Formula, Symmetry, Theory, Incompressibility [GPa]
MgHg4Zn2Se7, Imm2, SevenNet-l3i5+D3(BJ) (machine-learned potential), 51
Sc3TlC, Pm-3m, PET-OMat-S (machine-learned potential), 94
In4As3Sb, "P-4m2, #115", PET-OMAD-S (machine-learned potential), 49
Pd9AuSn2, P4/mmm, DFT-r2SCAN, 169
L21 TiCo2Al, -, DFT-PBEsol, 195
Sn4Ge7C5, Pm, PET-OMat-S (machine-learned potential), 48
SrCoGaO6, "P-31m, #162", PET-OMat-S (machine-learned potential), 85
HfZr2Pd4Ge2Si2, Immm, DFT-r2SCAN, 169
Hf6InBi, Pm-3, PET-MAD-S 1.6 (machine-learned potential), 102
Cs4RuO4, "C2/m, #12", MACE-MPA-0 (machine-learned potential), 24
Sr2UZnO6, Fm-3m, DFT-PBEsol, 128
In6AlSb7, "R3, #146", vdW-DF3-opt1, 43